First-principles data

formula, symmetry, system, method, strain energy per atom [meV per atom], "uniaxial stress (+ tensile, − compressive) [GPa]"
ordered Sc0.5Ga0.125Al0.375N, Pm, [100] axis strained uniaxially by +1%, PET-OMAD-S (machine-learned potential), 1.194, 3.851